When the NiPr₂⁻ + SnH₃ fragmentation channel in DEA to gaseous SnH₃(NiPr₂) is calculated with PBE0-D3(BJ)//ωB97X-D3(BJ) (remark: not checked against measurements), the thermochemical threshold at 0 K is 1.72 eV.
When a Ga atom (neighbours O at 1.83, 1.85, 1.88 and 1.90 Å; nearest metal Ga at 3.05 Å; 4.72 Å from the defect) at an O vacancy (charge +1; the missing O was bonded to 3 Ga; nearest metals Ga at 1.7 Å, Ga at 1.9 Å, Ga at 2.3 Å, In at 3.5 Å and Ga at 3.7 Å) in amorphous In-Ga oxide (In:Ga = 1:5) is calculated with r²SCAN (remark: a learned potential made the glass; this form is never the stable one in HSE06), the local s spin magnetization inside the PAW sphere is 0.002 electrons, the p-orbital spin population in the atom's PAW sphere is 0.003 electrons and the d-orbital spin population in the atom's PAW sphere is 0.001 electrons.
We ran PBEsol on zinc blende AlN with Mg on 4.17% of the cation sites and Zr on 4.17% of the cation sites (stress-free, one quasi-random Al44Mg2Zr2N48 cell) (remark: not checked against measurements) and found that its a-axis length is 4.415 Å.
When a surface Ir atom (bonded to 9 Ir, and to N of the adsorbate; 0.2 Å above the adsorbate-free surface's top heavy atom; one of 3 alike) beside intact adsorbed HfCp(NMe2)3 on clean Ir(111) (θ = 0.98 nm⁻²) is calculated with PBEsol ΔSCF on r2SCAN+rVV10 geometries (remark: its lab check passed, but had no case like this), the Ir 4f7/2 BE (vs. EF, one-point calibration to experiment) is 60.63 eV and the ΔBE(Ir 4f7/2) vs. the substrate peak is -0.18 eV.
We ran ωB97M-V/SMD//B3LYP-D4 on the aqueous cleavage of the Sn-O bond of Sn(CH3)(OH)2-OSn(OH)2CH3 (a cluster model of a tin-oxo resist) by HF2⁻ with NH4⁺ (microsolvated by 3 additional H2O, c(preassociated etchant) = 1 mol/L, entering ligand first adds to the metal center) (remark: this method missed its lab check; includes the metal's uptake of water; the metal may hold too few waters; forms with a further bridge, which can be much lower, were left out) and found that its IM3 free energy (ΔG) measured from the separate reactants at 25 °C with a new group other than water attached to the metal before bond cleavage is -44.9 kJ/mol, its ΔG‡ of TS4 (Sn–O bond scission) measured from the separated reactants at 25 °C is -24.4 kJ/mol and its Gibbs energy ΔG of the post-reactive complex relative to the reactants at infinite separation (25 °C) is -38.9 kJ/mol.
When an O atom (bonded to 1 In, 2 Ga and 1 Zn; 3.15 Å from the defect) at interstitial H (charge -1; as H on metal; nearest metals Ga at 1.6 Å, Zn at 2.5 Å, Zn at 2.8 Å, Ga at 3.1 Å and Ga at 3.2 Å) in amorphous phase of InGaZnO₄ (270 K/ps quench) is calculated with r²SCAN (remark: not checked against measurements; a learned potential made the glass; usually not the lowest form at this charge; without the cell's charged background, about 0.2 eV higher per unit of positive charge; with the core hole its sign may differ), the initial-state ΔBE(O 1s) vs. the O mean in the defect-free film is 0.57 eV and the defect-induced initial-state shift in the O 1s binding energy of the same atom is -0.15 eV.
When the reaction SiH2Cl2(g) + H* → SiH2Cl* + HCl(g) (exchange with a surface group; the two bonds swap partners) at a surface Ge atom on H-covered Ge(110) (in-plane supercell area 1.36 nm²) is calculated with transition-state theory on RPBE//r2SCAN+rVV10 (remark: not checked against measurements), the common logarithm of the barrier-crossing frequency per free site, in s⁻¹, from the gas at 1 Torr and 300 °C is -20.2, the common logarithm of the barrier-crossing frequency per free site, in s⁻¹, from the gas at 1 Torr and 400 °C is -16.8 and the common logarithm of the barrier-crossing frequency per free site, in s⁻¹, from the gas at 1 Torr and 500 °C is -14.3.
We ran LAK on r2SCAN geometries on a Zn atom (bonded to 4 O at 1.88 to 2.12 Å) in amorphous In-Ga-Zn oxide (In:Ga:Zn = 1:3:6) (defect-free, quenched sample 2) (remark: such values missed their lab check; a learned potential made the glass; the sign means little, as η is near 1) and found that its ⁶⁷Zn C_Q is -27.8 MHz.